First-principles data

HSE06+D3 run on In4Se3S (P2/m), sheet, 2 layers finished: ionization energy = 6.3 eV
DFT-HSE06 run on NbWCo4 (P-3m1, no. 164), neutral H interstitial (H_i), 36-atom cell finished: average DOS within approximately ±0.4 eV of the Fermi level = 0.785 states/eV per atom
DFT-r2SCAN run on (10-10)-oriented MnCoGe surface (P63/mmc, no. 194), 3.5 Å film finished: average DOS within approximately ±0.2 eV of the Fermi level = 0.643 states/eV per atom, spin polarization P close to the Fermi level = -31.28 %, largest local magnetic moment (spin contribution) = 3.830 Bohr magnetons
DFT-r2SCAN run on (10-10)-oriented Tl3OAt surface (P63/mmc, no. 194), 12.4 Å film finished: calculated bandgap energy = 1.9 eV